Relaxed structures from a DFT study of the gas-phase ligand exchange ScBr3 + Al(C2H5)3 → Sc(C2H5)Br2 + Al(C2H5)2Br

They can include metastable forms and fragments. Learned potentials proposed many of the starting structures.

An intermediate (1 Al, 3 Br, 6 C, 15 H and 1 Sc atoms, singlet), relaxed in ωB97X-D3(BJ):
26
pbc="F F F"
Sc -1.098 -1.541 1.631
Br 1.44 -1.511 1.455
Br -1.859 -3.597 0.572
Br -1.855 -1.25 3.92
Al 0.519 0.083 -0.218
C 1.665 1.657 -0.072
H 1.338 2.407 -0.818
H 2.687 1.373 -0.382
C 1.701 2.288 1.328
H 0.704 2.636 1.648
H 2.043 1.567 2.088
H 2.374 3.161 1.383
C -1.313 0.531 0.712
H -1.297 0.878 1.765
H -1.162 1.469 0.149
C -2.714 0.009 0.336
H -3.056 -0.917 0.855
H -2.774 -0.23 -0.735
H -3.5 0.735 0.593
C 0.17 -0.976 -1.821
H -0.532 -1.8 -1.601
H -0.352 -0.336 -2.558
C 1.458 -1.545 -2.438
H 1.973 -2.22 -1.734
H 2.173 -0.747 -2.699
H 1.267 -2.123 -3.358
